Task: estimate the GGA-PBE result for LiHfPtIn (space group F-43m).
Answer: formation energy -0.7 eV/atom

Task: estimate the r²SCAN result for Y3PS3 (space group Pm-3m).
Answer: formation energy -2.1 eV/atom

Q: What does r2SCAN0 give for orthorhombic NaLiB2F8 (space group No. 38)?
A: The formation energy is -3.3 eV/atom.

Task: estimate the GGA-PBE result for OsAl2 (space group P6422).
Answer: formation energy -0.5 eV/atom

Q: What does r²SCAN give for orthorhombic ZnNiCo4 (space group No. 38)?
A: The formation energy is 0.0 eV/atom.

In the lab, TiO2 (rutile, P42/mnm) shows a formation enthalpy of -944 kJ/mol (298 K).
Task: estimate the HSE result for hexagonal TiO2 (space group No. 180).
Answer: formation energy -3.1 eV/atom

Q: What does HSEsol give for rhombohedral Cs4Sb2Br3Cl9 (space group No. 160)?
A: The formation energy is -1.4 eV/atom.

Task: estimate the GGA-PBE result for orthorhombic MnC2O5 (space group No. 43).
Answer: formation energy -1.3 eV/atom